Formula	Space group	System	Functional	Remark	Result	lab value
IrNaTe2	R3m	-	LDA	-	formation energy per atom -0.44 eV atom⁻¹	-
Pb2MgI6	C2/m	+3% [010] uniaxial strain	rVV10	-	strain energy 2.374 meV/atom; uniaxial stress (+ tensile, − compressive) 0.588 GPa	-
MnTi3Ta2	R-3m	-	r²SCAN	without LO-TO splitting	highest optical phonon frequency at Γ 362 1/cm	-
Ta2AlLaO8	Imm2	-	GGA-PBEsol	-	directionally averaged hole effective mass (harmonic mean) 1.279 mₑ; Voigt–Reuss–Hill shear modulus 45.93 GPa; Young's modulus E in the Hill approximation 125.2 GPa; νH 0.363; longitudinal sound speed in the polycrystalline material 5.541 km s⁻¹	-
Mg2NaRbAs2	P4mm	-	r2SCAN+D4	doubtful	directionally averaged hole effective mass (harmonic mean) 0.655 mₑ	-
Li2ClBr	R-3m	-	r²SCAN	-	calculated lowest direct bandgap 6.013 eV	-
Ti3N4	R-3m	-	r²SCAN	-	formation energy per atom -1.49 eV atom⁻¹	-
Al4GaAs4Sb	Imm2	-	GGA-PBEsol	-	directionally averaged hole effective mass (harmonic mean) 0.195 mₑ; Voigt–Reuss–Hill shear modulus 37.02 GPa; Young's modulus E in the Hill approximation 93.81 GPa; νH 0.267; empirical Vickers hardness estimate 5.591 GPa	-
SnIr2GeSe8	P-1	-	HISS	-	D(E) averaged from about 0.4 eV below to about 0.4 eV above EF 0.456 states/eV per atom	-
Al8NiNb2	P4/mmm	-	GGA-PBEsol	-	incompressibility 128 GPa	-
AgLaY	Cmcm	on the lattice of MgLaY	HSE	-	D(E) averaged from about 0.2 eV below to about 0.2 eV above EF 0.999 states/eV per atom	-
In2SnTe3S2	P1	-	PET-OMAD-S (machine-learned potential)	-	formation energy per atom -0.22 eV atom⁻¹	-
In2Rh	Fm-3m	-	r2SCAN-L	doubtful	D(E) averaged from about 0.2 eV below to about 0.2 eV above EF 0.530 states/eV per atom	-
Ca2PdN2	I4/mmm	-	GGA-PBEsol	-	D(E) averaged from about 0.2 eV below to about 0.2 eV above EF 0.857 states/eV per atom; direction-averaged Drude plasma frequency 3.117 eV; free-carrier plasma energy in the ab plane 3.019 eV; free-carrier plasma energy in the c direction 3.305 eV; orientation-averaged ρλ product 12.67 10⁻¹⁶ Ω m²; in-plane ρ0 × λ (⊥ c) 13.28 10⁻¹⁶ Ω m²	-
Li2AgAsS4	I-42m	-	HSE06+BSE	-	ground-state direct-exciton binding energy 0.591 eV; first bright exciton energy EX 2.603 eV	-
AlKO2	C2	-	HSE06+BSE	-	ground-state direct-exciton binding energy 1.454 eV; BSE refractive index at 589 nm 1.601	AlKO2 (cubic, Fd-3m): refractive index 1.603 (single crystal, at 589 nm)
TaSe2	R-3m	(0001)-plane biaxial strain: +3%	r2SCAN+D3(BJ)	-	lattice constant a 3.583 Å; lattice parameter c 18.99 Å; ρ 7.995 g cm⁻³; average nearest-neighbor distance 2.609 Å; shortest Se–neighbor distance in the first coordination shell 2.609 Å; maximum first-shell Se–neighbour separation r_max 2.609 Å	unstrained TaSe2 (3R, R-3m): a = 3.428, c = 19.1 Å (phase reported at Ta excess x 0.03-0.25); unstrained TaSe2 (CdCl2 type, R-3m): density 8.593 g/cm³ (powder, X-ray density)
Sr3Ga2Se6	I4/mmm	-	r²SCAN	-	formation energy per atom -1.43 eV atom⁻¹	-
Nb2WSi6	C222	on the lattice of V2WSi6	r²SCAN	-	λe-ph 0.323; electron mean free path λ (300 K) 8.848 nm	-
PbSnMg2S2Se2	Cm	-	PET-OMAD-S+D3(BJ) (machine-learned potential)	-	incompressibility 64 GPa	-
ZrMo3B4	Pmm2	-	GGA-PBEsol	-	electrical resistivity at 300 K 23.3 uOhm cm	-
GeS2	I-42d	(110)-plane biaxial strain: +1.2%	r²SCAN	-	calculated band gap Eg 2.99 eV	unstrained GeS2 (amorphous): optical gap 3.07 eV
Al2NiAu2Zr3Mg	Amm2	-	AM05	-	formation energy per atom -0.56 eV atom⁻¹	-
Zn4MgS4Se	Imm2	-	optPBE-vdW	-	volume 21.6 Å3/atom	-